Simulation summary

amorphous InGaZnO4 of low density (5.53 g/cm³), O atom (neighbours Zn at 1.91 Å (which has 4 O), Ga at 1.94 Å (5 O), In at 2.06 Å (5 O)), defect-free, quenched sample 1, 1 eV broadening, energy scale calibrated to ZnO's measured peak; r²SCAN with a full core hole (remark: such values missed their lab check; a learned potential made the glass); oxygen K-edge photoabsorption onset (defined by σ reaching 0.25 Mb) 531.18 eV; centroid energy of the O K-edge absorption spectrum between 528 and 548 eV 538.65 eV; 1st peak energy in O K-XANES (of 4 peaks) 534.6 eV; absorption peak position E_peak at the O K edge (peak 2 of 4) 539.0 eV; oxygen K-edge NEXAFS peak position (3rd peak out of 4) 541.4 eV; X-ray absorption peak energy E_p (O K edge, 4th of 4 peaks) 546.5 eV
amorphous In-Ga-Zn-O (In:Ga:Zn = 1:3:2), O atom (of a hydroxyl; neighbours Zn at 2.00 Å (which has 4 O), Zn at 2.06 Å (4 O), In at 2.26 Å (5 O); H at 1.000 Å; 1.0 Å from the defect) at interstitial H (charge +1; as a hydroxyl; nearest metals Zn at 2.5 Å, In at 2.5 Å, Ga at 2.5 Å, Zn at 2.6 Å and In at 2.7 Å), 1 eV broadening, energy scale calibrated to ZnO's measured peak; r²SCAN with half a core hole (remark: such values missed their lab check; a learned potential made the glass); oxygen K-edge photoabsorption onset (defined by σ reaching 0.25 Mb) 533.06 eV; centroid energy of the O K-edge absorption spectrum between 528 and 548 eV 540.44 eV; 1st peak energy in O K-XANES (of 2 peaks) 536.8 eV; absorption peak position E_peak at the O K edge (peak 2 of 2) 541.7 eV
amorphous In-Ga-Zn-O (In:Ga:Zn = 4:1:1), O atom (neighbours Zn at 2.01 Å (which has 4 O), In at 2.16 Å (6 O), In at 2.17 Å (7 O), In at 2.44 Å (6 O)), defect-free, quenched sample 4, 1 eV broadening, energy scale calibrated to ZnO's measured peak; r²SCAN with half a core hole (remark: such values missed their lab check; a learned potential made the glass); oxygen K-edge photoabsorption onset (defined by σ reaching 0.25 Mb) 531.20 eV; centroid energy of the O K-edge absorption spectrum between 528 and 548 eV 538.54 eV; 1st peak energy in O K-XANES (of 3 peaks) 533.2 eV; absorption peak position E_peak at the O K edge (peak 2 of 3) 539.2 eV; oxygen K-edge NEXAFS peak position (3rd peak out of 3) 544.6 eV
amorphous In-Ga-Zn-O (In:Ga:Zn = 1:3:6), O atom (neighbours Zn at 1.86 Å (which has 4 O), Zn at 1.90 Å (5 O), Zn at 1.92 Å (4 O)), defect-free, quenched sample 1, 1 eV broadening, energy scale calibrated to ZnO's measured peak; r²SCAN with half a core hole (remark: such values missed their lab check; a learned potential made the glass); oxygen K-edge photoabsorption onset (defined by σ reaching 0.25 Mb) 531.64 eV; centroid energy of the O K-edge absorption spectrum between 528 and 548 eV 538.83 eV; 1st peak energy in O K-XANES (of 3 peaks) 536.4 eV; absorption peak position E_peak at the O K edge (peak 2 of 3) 538.5 eV; oxygen K-edge NEXAFS peak position (3rd peak out of 3) 543.1 eV
amorphous In-Ga-Zn oxide (In:Ga:Zn = 5:1:6), O atom (neighbours Zn at 1.93 Å (which has 4 O), In at 2.03 Å (6 O), In at 2.25 Å (6 O)), defect-free, quenched sample 4, 1 eV broadening, energy scale calibrated to ZnO's measured peak; r²SCAN with half a core hole (remark: such values missed their lab check; a learned potential made the glass); oxygen K-edge photoabsorption onset (defined by σ reaching 0.25 Mb) 531.12 eV; centroid energy of the O K-edge absorption spectrum between 528 and 548 eV 538.35 eV; 1st peak energy in O K-XANES (of 2 peaks) 534.0 eV; absorption peak position E_peak at the O K edge (peak 2 of 2) 539.5 eV
a-InGaO (In:Ga = 3:1), O atom (neighbours Ga at 1.86 Å (which has 4 O), In at 2.20 Å (5 O), In at 2.20 Å (6 O), In at 2.25 Å (5 O)), defect-free, quenched sample 4, 1 eV broadening, energy scale calibrated to ZnO's measured peak; r²SCAN with half a core hole (remark: such values missed their lab check; a learned potential made the glass); oxygen K-edge photoabsorption onset (defined by σ reaching 0.25 Mb) 531.98 eV; centroid energy of the O K-edge absorption spectrum between 528 and 548 eV 538.58 eV; 1st peak energy in O K-XANES (of 2 peaks) 534.8 eV; absorption peak position E_peak at the O K edge (peak 2 of 2) 538.9 eV
amorphous In-Ga-Zn-O (In:Ga:Zn = 1:2:1), O atom (neighbours Ga at 1.88 Å (which has 4 O), Zn at 1.92 Å (4 O), Zn at 1.95 Å (4 O)), defect-free, quenched sample 4, 1 eV broadening, energy scale calibrated to ZnO's measured peak; r²SCAN with half a core hole (remark: such values missed their lab check; a learned potential made the glass); oxygen K-edge photoabsorption onset (defined by σ reaching 0.25 Mb) 532.17 eV; centroid energy of the O K-edge absorption spectrum between 528 and 548 eV 539.09 eV; 1st peak energy in O K-XANES (of 2 peaks) 534.6 eV; absorption peak position E_peak at the O K edge (peak 2 of 2) 539.6 eV
amorphous In-Ga oxide (In:Ga = 1:1), O atom (neighbours Ga at 1.88 Å (which has 5 O), In at 2.05 Å (6 O), In at 2.32 Å (7 O)), defect-free, quenched sample 1, 1 eV broadening, energy scale calibrated to ZnO's measured peak; r²SCAN with half a core hole (remark: such values missed their lab check; a learned potential made the glass); oxygen K-edge photoabsorption onset (defined by σ reaching 0.25 Mb) 531.29 eV; centroid energy of the O K-edge absorption spectrum between 528 and 548 eV 538.44 eV; 1st peak energy in O K-XANES (of 4 peaks) 533.4 eV; absorption peak position E_peak at the O K edge (peak 2 of 4) 535.3 eV; oxygen K-edge NEXAFS peak position (3rd peak out of 4) 538.2 eV; X-ray absorption peak energy E_p (O K edge, 4th of 4 peaks) 541.5 eV
a-InZnO (In:Zn = 1:1), O atom (neighbours Zn at 1.93 Å (which has 4 O), In at 2.18 Å (5 O), In at 2.21 Å (6 O), In at 2.30 Å (5 O)), defect-free, quenched sample 1, 1 eV broadening, energy scale calibrated to ZnO's measured peak; r²SCAN with a full core hole (remark: such values missed their lab check; a learned potential made the glass); oxygen K-edge photoabsorption onset (defined by σ reaching 0.25 Mb) 531.77 eV; centroid energy of the O K-edge absorption spectrum between 528 and 548 eV 538.20 eV; 1st peak energy in O K-XANES (of 4 peaks) 533.2 eV; absorption peak position E_peak at the O K edge (peak 2 of 4) 535.6 eV; oxygen K-edge NEXAFS peak position (3rd peak out of 4) 538.0 eV; X-ray absorption peak energy E_p (O K edge, 4th of 4 peaks) 541.5 eV
amorphous In-Ga-Zn oxide (In:Ga:Zn = 1:1:2), O atom (of a hydroxyl; neighbours Zn at 1.92 Å (which has 4 O), Zn at 2.01 Å (4 O), In at 2.45 Å (6 O); H at 0.988 Å; 0.99 Å from the defect) at interstitial H (charge +1; as a hydroxyl; nearest metals Zn at 2.3 Å, Zn at 2.5 Å, Ga at 2.5 Å, In at 2.9 Å and Ga at 3.0 Å), 1 eV broadening, energy scale calibrated to ZnO's measured peak; r²SCAN with a full core hole (remark: such values missed their lab check; a learned potential made the glass); oxygen K-edge photoabsorption onset (defined by σ reaching 0.25 Mb) 533.91 eV; centroid energy of the O K-edge absorption spectrum between 528 and 548 eV 539.45 eV; 1st peak energy in O K-XANES (of 2 peaks) 539.0 eV; absorption peak position E_peak at the O K edge (peak 2 of 2) 546.7 eV
a-InZnO (In:Zn = 1:3), hydroxyl's O at interstitial H (charge +1); LAK with a full core hole on r²SCAN geometries (remark: such values missed their lab check; a learned potential made the glass; some sites include a lasting rearrangement of the glass); 15-site average of the O K-shell photoabsorption threshold E_th (0.25 Mb crossing, 1 eV smearing, calibrated to the experimental ZnO peak position) 533.46 eV; oxygen K-edge X-ray absorption threshold, lowest of 15 sites, taken where the cross section reaches 0.25 Mb with 1 eV broadening and calibration against the measured peak of ZnO 532.92 eV; onset energy E_onset of the O K absorption edge at 0.25 Mb (largest of 15 site values, 1 eV broadening, calibrated against the measured ZnO peak) 533.96 eV; 1σ scatter of the O K-edge XAS onset over 15 sites 0.32 eV; onset energy of oxygen K-shell absorption (0.25 Mb crossing, 1 eV spectral broadening, calibrated with the measured ZnO peak, average of the 3 atoms with bonds to 1 In and 2 Zn) 533.45 eV; mean O K-edge absorption onset over the 9 sites bonded to 3 Zn (cross-section threshold 0.25 Mb, 1 eV broadening, calibrated to the measured ZnO peak) 533.61 eV
amorphous In-Ga-Zn-O (In:Ga:Zn = 4:2:3), O atom (neighbours Ga at 1.85 Å (which has 4 O), Zn at 1.91 Å (4 O), In at 2.14 Å (5 O)), defect-free, quenched sample 3, 1 eV broadening, energy scale calibrated to ZnO's measured peak; r²SCAN with a full core hole (remark: such values missed their lab check; a learned potential made the glass); oxygen K-edge photoabsorption onset (defined by σ reaching 0.25 Mb) 532.16 eV; centroid energy of the O K-edge absorption spectrum between 528 and 548 eV 538.51 eV; 1st peak energy in O K-XANES (of 3 peaks) 534.2 eV; absorption peak position E_peak at the O K edge (peak 2 of 3) 538.3 eV; oxygen K-edge NEXAFS peak position (3rd peak out of 3) 540.5 eV
glassy Ga₂O₃, O atom (neighbours Ga at 1.81 Å (which has 3 O), Ga at 1.89 Å (4 O), Ga at 1.97 Å (6 O); 2.83 Å from the defect) at an O vacancy (charge 0; the missing O was bonded to 3 Ga; nearest metals Ga at 1.3 Å, Ga at 1.8 Å, Ga at 1.9 Å, Ga at 3.2 Å and Ga at 3.4 Å), 1 eV broadening, energy scale calibrated to ZnO's measured peak; r²SCAN with half a core hole (remark: such values missed their lab check; a learned potential made the glass; includes a lasting rearrangement of the glass); oxygen K-edge photoabsorption onset (defined by σ reaching 0.25 Mb) 533.02 eV; centroid energy of the O K-edge absorption spectrum between 528 and 548 eV 539.58 eV; 1st peak energy in O K-XANES (of 4 peaks) 535.0 eV; absorption peak position E_peak at the O K edge (peak 2 of 4) 538.3 eV; oxygen K-edge NEXAFS peak position (3rd peak out of 4) 542.5 eV; X-ray absorption peak energy E_p (O K edge, 4th of 4 peaks) 546.8 eV
amorphous In-Ga-Zn oxide (In:Ga:Zn = 10:1:1), O atom (neighbours In at 2.16 Å (which has 5 O), In at 2.16 Å (6 O), In at 2.19 Å (5 O), In at 2.29 Å (5 O)), defect-free, quenched sample 3, 1 eV broadening, energy scale calibrated to ZnO's measured peak; r²SCAN with half a core hole (remark: such values missed their lab check; a learned potential made the glass); oxygen K-edge photoabsorption onset (defined by σ reaching 0.25 Mb) 531.51 eV; centroid energy of the O K-edge absorption spectrum between 528 and 548 eV 538.19 eV; 1st peak energy in O K-XANES (of 4 peaks) 533.5 eV; absorption peak position E_peak at the O K edge (peak 2 of 4) 536.0 eV; oxygen K-edge NEXAFS peak position (3rd peak out of 4) 538.5 eV; X-ray absorption peak energy E_p (O K edge, 4th of 4 peaks) 544.5 eV
glassy In₂O₃, O atom (neighbours In at 2.04 Å (which has 5 O), In at 2.06 Å (6 O), In at 2.09 Å (5 O)), defect-free, quenched sample 2, 1 eV broadening, energy scale calibrated to ZnO's measured peak; r²SCAN with half a core hole (remark: such values missed their lab check; a learned potential made the glass); oxygen K-edge photoabsorption onset (defined by σ reaching 0.25 Mb) 531.30 eV; centroid energy of the O K-edge absorption spectrum between 528 and 548 eV 538.46 eV; 1st peak energy in O K-XANES (of 2 peaks) 533.8 eV; absorption peak position E_peak at the O K edge (peak 2 of 2) 537.7 eV
amorphous In-Ga-Zn-O (In:Ga:Zn = 3:1:2), random O atom, defect-free; r²SCAN with half a core hole (remark: such values missed their lab check; a learned potential made the glass); 32-site average of the O K-shell photoabsorption threshold E_th (0.25 Mb crossing, 1 eV smearing, calibrated to the experimental ZnO peak position) 531.69 eV; oxygen K-edge X-ray absorption threshold, lowest of 32 sites, taken where the cross section reaches 0.25 Mb with 1 eV broadening and calibration against the measured peak of ZnO 530.67 eV; onset energy E_onset of the O K absorption edge at 0.25 Mb (largest of 32 site values, 1 eV broadening, calibrated against the measured ZnO peak) 533.14 eV; 1σ scatter of the O K-edge XAS onset over 32 sites 0.54 eV; mean O K-edge absorption onset over the 4 sites bonded to 3 In (cross-section threshold 0.25 Mb, 1 eV broadening, calibrated to the measured ZnO peak) 531.12 eV; onset energy of oxygen K-shell absorption (0.25 Mb crossing, 1 eV spectral broadening, calibrated with the measured ZnO peak, average of the 8 atoms with bonds to 3 In and 1 Zn) 531.68 eV